Computed values

- Sc3Ir2Ga4, (001) film, about 14 Å thick (on the ordered crystal's own axes), with Al for the outermost Ga: rev-vdW-DF2 density of states within about 0.2 eV of the Fermi level 0.569 states/eV per atom
- (10$\bar{1}$0) Zn$_2$CuY$_3$Mg$_3$ surface [P$\bar{6}$2m, No. 189], thickness t = 12.8 Å: AM05 density of states within about 0.2 eV of the Fermi level 1.071 states/eV per atom
- (110) PdTa$_5$ surface [P4/mmm, No. 123], thickness t = 9.3 Å: LDA density of states within about 0.2 eV of the Fermi level 1.055 states/eV per atom
- (0001) Ni$_9$Ti$_2$Zr surface [R$\bar{3}$m, No. 166], thickness t = 18.7 Å: LDA density of states within about 0.2 eV of the Fermi level 0.318 states/eV per atom
- Sn$_2$V [P6$_4$22, No. 181]: v2-sregTM density of states within about 0.2 eV of the Fermi level 0.559 states/eV per atom, spin polarisation near the Fermi level 11.91 %, largest spin moment on one atom 0.957 μB
- (100) Pd$_2$RhFe$_3$ surface [Cmmm, No. 65], thickness t = 5.7 Å: r2SCAN density of states within about 0.2 eV of the Fermi level 0.847 states/eV per atom, spin polarisation near the Fermi level -70.10 %, largest spin moment on one atom 3.372 μB
- (110) Pd$_5$Fe$_3$ surface [P4/mmm, No. 123], thickness t = 9.6 Å: HSE06 density of states within about 0.2 eV of the Fermi level 0.268 states/eV per atom, spin polarisation near the Fermi level -37.71 %, largest spin moment on one atom 3.575 μB
- (010) GaAg$_2$Sr$_2$ surface [C2/c, No. 15], thickness t = 12.1 Å: r2SCAN+rVV10 density of states within about 0.2 eV of the Fermi level 0.665 states/eV per atom
- MoPd4 [R-3m], (10-11) surface, 7.1 Å film: r2SCAN+D3(BJ)-ATM (remark: doubtful) density of states within about 0.2 eV of the Fermi level 1.409 states/eV per atom
- (001) Ni$_2$ZrGe$_3$ surface [I4/mmm, No. 139], thickness t = 11.9 Å: PBEsol density of states within about 0.2 eV of the Fermi level 0.651 states/eV per atom
- Zn$_2$IrSr [R$\bar{3}$m, No. 166]: r2SCAN density of states within about 0.2 eV of the Fermi level 0.542 states/eV per atom, mean Fermi velocity 4.420 10⁵ m/s
- (001) CuNiTe surface [P4/nmm, No. 129], thickness t = 5.8 Å: r2SCAN+rVV10 (remark: doubtful: the k-mesh, or the interpolation on it, may be too coarse) density of states within about 0.2 eV of the Fermi level 0.833 states/eV per atom
- (001) AgAu$_2$Pd$_6$ surface [C2/m, No. 12], thickness t = 7.9 Å: r2SCAN density of states within about 0.2 eV of the Fermi level 1.120 states/eV per atom
- IrRuO$_4$ [Cmmm, No. 65]: LDA density of states within about 0.2 eV of the Fermi level 0.470 states/eV per atom
- Ga$_2$Pd$_2$PtRh, (110)-cut slab, ≈7-Å-thick layer, indices in the ordered crystal's lattice basis: PBEsol density of states within about 0.2 eV of the Fermi level 0.599 states/eV per atom
- MgSc3Zn [Cmcm], (010) surface, 9.5 Å film: PBEsol density of states within about 0.2 eV of the Fermi level 1.354 states/eV per atom
- CuY$_3$ [P4/mmm, No. 123]: r2SCAN density of states within about 0.2 eV of the Fermi level 1.405 states/eV per atom, mean Fermi velocity 2.394 10⁵ m/s
- (100) NbTa$_7$ surface [I4/mmm, No. 139], thickness t = 7.0 Å: HSE06 (remark: doubtful) density of states within about 0.2 eV of the Fermi level 0.958 states/eV per atom
- ZnEr, (110)-cut slab, ≈7 Å thick, Er → Y substitution at the outermost Er sites: HSE06 density of states within about 0.2 eV of the Fermi level 0.732 states/eV per atom, spin polarisation near the Fermi level -2.94 %, largest spin moment on one atom 3.029 μB
- PdNi3GeSi [P3m1]: r2SCAN density of states within about 0.2 eV of the Fermi level 0.533 states/eV per atom
- (11$\bar{2}$0) IrLaAs$_2$ surface [R$\bar{3}$m, No. 166], thickness t = 10.2 Å: r2SCAN+SOC density of states within about 0.2 eV of the Fermi level 0.410 states/eV per atom
- SnNb$_2$Hf [P2$_1$/m, No. 11]: SCAN+rVV10 density of states within about 0.2 eV of the Fermi level 0.788 states/eV per atom
- Ni$_4$La$_3$Si$_2$ [C2/m, No. 12]: r2SCAN+rVV10 density of states within about 0.2 eV of the Fermi level 0.744 states/eV per atom
- (010) NiPt$_5$Ge$_3$ surface [Amm2, No. 38], thickness t = 11.5 Å: HSE06 density of states within about 0.2 eV of the Fermi level 0.220 states/eV per atom
- (100) In$_3$B$_2$PAs$_4$ surface [Imm2, No. 44], thickness t = 5.7 Å: mBEEF density of states within about 0.2 eV of the Fermi level 0.137 states/eV per atom
- (100) Ni$_5$ZrB$_2$ surface [Immm, No. 71], thickness t = 6.7 Å: HSE06 density of states within about 0.2 eV of the Fermi level 0.360 states/eV per atom
- Mg2InN [P63/mmc], (11-20) surface, 4.8 Å film: PBEsol density of states within about 0.2 eV of the Fermi level 0.501 states/eV per atom
- (11$\bar{2}$0) Ga$_2$Cu$_4$ZrSc surface [P$\bar{6}$m2, No. 187], thickness t = 6.2 Å: HSE06 density of states within about 0.2 eV of the Fermi level 0.480 states/eV per atom
- CrIr4 [I4/m], (001) surface, 5.7 Å film: PBEsol density of states within about 0.2 eV of the Fermi level 1.227 states/eV per atom, spin polarisation near the Fermi level 10.65 %, largest spin moment on one atom 2.442 μB
- (100) Rh$_9$Sc$_2$La surface [C2/m, No. 12], thickness t = 8.4 Å: HSE06 density of states within about 0.2 eV of the Fermi level 0.450 states/eV per atom
- (010) AgCoLa$_2$ surface [P2$_1$/m, No. 11], thickness t = 8.9 Å: PBEsol density of states within about 0.2 eV of the Fermi level 0.870 states/eV per atom
- (001) PtScGe surface [Pnma, No. 62], thickness t = 3.7 Å: WC density of states within about 0.2 eV of the Fermi level 0.627 states/eV per atom